First-principles data

the aqueous reaction HF + Te(GeH3)(GeH2OH) → TeH(GeH3) + GeH2F(OH), undissociated molecules at 1 mol/L in pure water, no explicit solvent by r²SCAN-D4/SMD//B3LYP-D4 (remark: checked against only a few measurements; the continuum hydrates HF too weakly) -> Gibbs free energy of reaction at 25 °C -12.0 kJ/mol
aqueous reaction H3PO4 + H10O7Si5 (SMILES O[Si]1(O)O[SiH2]O[SiH2]O[SiH2]O[SiH2]O1) → Si(OH)2(OP(O)(OH)2)(OSiH2OSiH2OSiH2OSiH2OH), purely implicit solvation in pure water, undissociated molecules at 1 M by PBE0-D3(BJ)/SMD//B3LYP-D4 (remark: checked against only a few measurements) -> Gibbs free energy of reaction at 25 °C 12.2 kJ/mol
aqueous-phase reaction between HF and SiH₂(GeH₃)₂ forming SiH₂F(GeH₃) and GeH₄, purely implicit solvation in pure water, undissociated molecules at 1 M by r²SCAN-D4/SMD//B3LYP-D4 (remark: checked against only a few measurements; the continuum hydrates HF too weakly) -> Gibbs free energy of reaction at 25 °C -87.4 kJ/mol
aqueous reaction H2O + Si(OH)3(OSiF2(OSi(OH)3)) → Si(OH)4 + Si(OH)3(OSiF2(OH)), purely implicit solvation in pure water, undissociated molecules at 1 M by r²SCAN-D4/SMD//B3LYP-D4 (remark: checked against only a few measurements) -> Gibbs free energy of reaction at 25 °C 6.2 kJ/mol